Computed values

When Dy3CuO in Cmcm is calculated with anisotropic Eliashberg theory in r²SCAN, the anisotropic Eliashberg Tc with the r2SCAN functional (incl. SOC correction, if any) is 0.4 K.
We ran anisotropic Eliashberg theory in r²SCAN on Pd4Se in P-421c and found that its anisotropic Eliashberg Tc with the r2SCAN functional (incl. SOC correction, if any) is 0.0 K.
We ran anisotropic Eliashberg theory in r²SCAN on ScGe in Cmcm and found that its anisotropic Eliashberg Tc with the r2SCAN functional (incl. SOC correction, if any) is 0.0 K.
We ran anisotropic Eliashberg theory in r²SCAN on SrCu3Si2 in P6/mmm (spin-orbit: if heavy) and found that its anisotropic Eliashberg Tc with the r2SCAN functional (incl. SOC correction, if any) is 2.1 K.
We ran anisotropic Eliashberg theory in r²SCAN on Nb4CoSi in P4/mcc and found that its anisotropic Eliashberg Tc with the r2SCAN functional (incl. SOC correction, if any) is 6.7 K.
We ran anisotropic Eliashberg theory in r²SCAN on ScAg5 in P-62m and found that its anisotropic Eliashberg Tc with the r2SCAN functional (incl. SOC correction, if any) is 0.1 K.
We ran anisotropic Eliashberg theory in r²SCAN on CaYIn in P63/mmc and found that its anisotropic Eliashberg Tc with the r2SCAN functional (incl. SOC correction, if any) is 0.0 K.
When InTi4N3 in P63/mmc is calculated with anisotropic Eliashberg theory in r²SCAN, the anisotropic Eliashberg Tc with the r2SCAN functional (incl. SOC correction, if any) is 0.0 K.
We ran anisotropic Eliashberg theory in r²SCAN on CaAg10Zn2 in Fmmm and found that its anisotropic Eliashberg Tc with the r2SCAN functional (incl. SOC correction, if any) is 0.0 K.
When LaRhCd3 in Pnma (spin-orbit: if heavy) is calculated with anisotropic Eliashberg theory in r²SCAN, the anisotropic Eliashberg Tc with the r2SCAN functional (incl. SOC correction, if any) is 1.4 K.
When SmNi2Ge2 in I4/mmm (spin-orbit: if heavy) is calculated with anisotropic Eliashberg theory in r²SCAN, the anisotropic Eliashberg Tc with the r2SCAN functional (incl. SOC correction, if any) is 0.8 K.
When LaRh3B2 in P6/mmm (spin-orbit: if heavy) is calculated with anisotropic Eliashberg theory in r²SCAN, the anisotropic Eliashberg Tc with the r2SCAN functional (incl. SOC correction, if any) is 7.4 K.
When Sr3Ga3Al in C2/m is calculated with anisotropic Eliashberg theory in r²SCAN, the anisotropic Eliashberg Tc with the r2SCAN functional (incl. SOC correction, if any) is 0.6 K.
When La2NiN in Cmcm is calculated with anisotropic Eliashberg theory in r²SCAN, the anisotropic Eliashberg Tc with the r2SCAN functional (incl. SOC correction, if any) is 1.7 K.
When LiCa3Ni in Pnma (spin-orbit: if heavy) is calculated with anisotropic Eliashberg theory in r²SCAN, the anisotropic Eliashberg Tc with the r2SCAN functional (incl. SOC correction, if any) is 0.0 K.
When TiMoB in Cmcm is calculated with anisotropic Eliashberg theory in r²SCAN, the anisotropic Eliashberg Tc with the r2SCAN functional (incl. SOC correction, if any) is 0.0 K.
When Mg2In7 in C2/m (spin-orbit: if heavy) is calculated with anisotropic Eliashberg theory in r²SCAN, the anisotropic Eliashberg Tc with the r2SCAN functional (incl. SOC correction, if any) is 2.6 K.
We ran anisotropic Eliashberg theory in r²SCAN on Sc3GaN2 in P63/mmc and found that its anisotropic Eliashberg Tc with the r2SCAN functional (incl. SOC correction, if any) is 8.6 K.
When Sc3GeS2 in Immm is calculated with anisotropic Eliashberg theory in r²SCAN, the anisotropic Eliashberg Tc with the r2SCAN functional (incl. SOC correction, if any) is 0.0 K.
When SmAgIn2 in I4/mmm is calculated with anisotropic Eliashberg theory in r²SCAN, the anisotropic Eliashberg Tc with the r2SCAN functional (incl. SOC correction, if any) is 0.0 K.
We ran anisotropic Eliashberg theory in r²SCAN on Sc6GeSe5 in C2/m and found that its anisotropic Eliashberg Tc with the r2SCAN functional (incl. SOC correction, if any) is 0.2 K.
When Cu2Ag7 in I4/mmm is calculated with anisotropic Eliashberg theory in r²SCAN, the anisotropic Eliashberg Tc with the r2SCAN functional (incl. SOC correction, if any) is 0.0 K.
We ran anisotropic Eliashberg theory in r²SCAN on Nb4SiC3 MAX phase and found that its anisotropic Eliashberg Tc with the r2SCAN functional (incl. SOC correction, if any) is 10.6 K.
We ran anisotropic Eliashberg theory in r²SCAN on Ti6C2N in P42/mnm and found that its anisotropic Eliashberg Tc with the r2SCAN functional (incl. SOC correction, if any) is 0.4 K.
When Ti2InN MAX phase is calculated with anisotropic Eliashberg theory in r²SCAN, the anisotropic Eliashberg Tc with the r2SCAN functional (incl. SOC correction, if any) is 1.9 K.
We ran anisotropic Eliashberg theory in r²SCAN on CaZnGa in Imm2 and found that its anisotropic Eliashberg Tc with the r2SCAN functional (incl. SOC correction, if any) is 0.0 K.
We ran anisotropic Eliashberg theory in r²SCAN on YMg2In3 in Cmmm and found that its anisotropic Eliashberg Tc with the r2SCAN functional (incl. SOC correction, if any) is 0.0 K.
When SrZnGe2 in Cmcm is calculated with anisotropic Eliashberg theory in r²SCAN, the anisotropic Eliashberg Tc with the r2SCAN functional (incl. SOC correction, if any) is 2.0 K.
We ran anisotropic Eliashberg theory in r²SCAN on Zr4GaP in P4/mcc and found that its anisotropic Eliashberg Tc with the r2SCAN functional (incl. SOC correction, if any) is 0.0 K.
When Nb2C in Pnma is calculated with anisotropic Eliashberg theory in r²SCAN, the anisotropic Eliashberg Tc with the r2SCAN functional (incl. SOC correction, if any) is 0.0 K.